{"formula": "P21/c-phase Hf0.5Zr0.5O2 with 3.12% of cation sites La, 3.12% of cation sites Ga and 1.56% of O sites vacant to compensate charge", "case": "zero external stress, random alloy modelled by one Hf15Zr15LaGaO63 SQS", "xc": "LDA", "remark": "not checked against measurements", "computed E_gap (counting any defect levels) [eV]": 3.4}
{"formula": "wurtzite Al0.75Sc0.25N doped with 4.17% Y on the cation sites", "case": "zero external stress, random alloy modelled by one Al34Sc12Y2N48 SQS", "xc": "LDA", "remark": "the same calculation in HSE06 missed its lab check", "computed E_gap (counting any defect levels) [eV]": 3.3}
{"formula": "tetragonal (P42/nmc) HfO2 co-doped with 6.25 at.% La and 6.25 at.% Nb (cation basis)", "case": "zero external stress, random alloy modelled by one Hf28La2Nb2O64 SQS", "xc": "HSE06", "remark": "not checked against measurements; the tetragonal cell is distorted, and is tetragonal only on average", "computed E_gap (counting any defect levels) [eV]": 5.0}
{"formula": "Ba:HfO2 in the antipolar Pbca phase, 3.12 cation% Ba, with compensating V_O on 1.56% of O sites", "case": "film constrained in plane to the (111) net of the polar phase, biaxially strained by +3%, own lowest-energy orientation, alloy modeled by one Hf31BaO63 SQS", "xc": "r2SCAN+rVV10", "remark": "not checked against measurements", "computed E_gap (counting any defect levels) [eV]": 4.6}
{"formula": "wurtzite AlN doped with 33.3% Er on the cation sites", "case": "σ = 0, Al32Er16N48 SQS (one configuration), homogeneous P reversal, wurtzite → h-BN-like → inverted wurtzite", "xc": "HSE06 on r2SCAN+rVV10 geometries", "remark": "4f levels left out", "computed E_gap (at the transition state) [eV]": 2.5}
{"formula": "(11-20) 180° domain wall in wurtzite InN", "case": "armchair-oriented inversion boundary", "xc": "HSE06 on r2SCAN+rVV10 geometries", "remark": "not checked against measurements; small changes of the gap are unreliable", "computed E_gap (of a single domain, on the supercell's k-mesh) [eV]": 0.7, "computed E_gap (with the walls, on the supercell's k-mesh) [eV]": 0.8, "E_VBM − E_VBM(single domain) [eV]": 0.00, "change in conduction band minimum from the single-domain value [eV]": 0.04}
{"formula": "Sn-substituted HfO2 (monoclinic, P21/c) with a Sn cation fraction of 18.8%", "case": "zero external stress, random alloy modelled by one Hf26Sn6O64 SQS", "xc": "HSE06", "remark": "not checked against measurements", "computed E_gap (counting any defect levels) [eV]": 5.1}
{"formula": "bulk monoclinic (P21/c) ZrO2", "case": "clamped to the polar phase's lattice in its (001) plane, twofold axis a along the polar phase's long axis", "xc": "TASK on r2SCAN+rVV10 geometries", "remark": "not checked against measurements", "computed E_gap [eV]": 5.0}
{"formula": "w-AlN", "case": "0% biaxial strain in the (0001) plane of the film", "xc": "LDA", "remark": "the same calculation in HSE06 missed its lab check", "computed E_gap [eV]": 4.4}
{"formula": "Al:HfO2 in the antipolar Pbca phase, 6.25 cation% Al, with compensating V_O on 1.56% of O sites", "case": "film constrained in plane to the (001) net of the polar phase, biaxially strained by +2%, own lowest-energy orientation, alloy modeled by one Hf30Al2O63 SQS", "xc": "r2SCAN", "remark": "not checked against measurements", "computed E_gap (counting any defect levels) [eV]": 4.3}
{"formula": "Hf0.5Zr0.5O2:Ga (6.25 cat%) in the monoclinic P21/c phase with compensating V_O on 1.56% of sites", "case": "film constrained in plane to the (001) net of the polar phase, biaxially strained by +3%, own lowest-energy orientation, alloy modeled by one Hf15Zr15Ga2O63 SQS", "xc": "HSE06 on r2SCAN+rVV10 geometries", "remark": "not checked against measurements", "computed E_gap (counting any defect levels) [eV]": 5.4}
{"formula": "wurtzite GaN doped with 8.33% Lu on the cation sites", "case": "(0001) film, equibiaxial strain 0%, one SQS realization, cell contents Ga44Lu4N48", "xc": "HSE06 on r2SCAN+rVV10 geometries", "remark": "this method missed its lab check", "computed E_gap (counting any defect levels) [eV]": 3.3}